{"compound": "HfAl", "space_group": "Cmcm", "method": "RPBE + defect scattering theory", "remark": "not checked against measurements", "residual resistivity per at.% of excess Hf (dilute limit, with Hf on Al's site as the compensating defect) [μΩ cm]": 32.9, "residual resistivity per at.% of excess Al (dilute limit, with Al on Hf's site as the compensating defect) [μΩ cm]": 30.7}